Computed values

| Formula | Space group | Theory | Imaginary part of the interband dielectric function at 3 eV | Imaginary part of the interband dielectric function at 5 eV |
|---|---|---|---|---|
| Sc6CoSb2 | P-62m, #189 | DFT (r2SCAN) | 12 | 8.1 |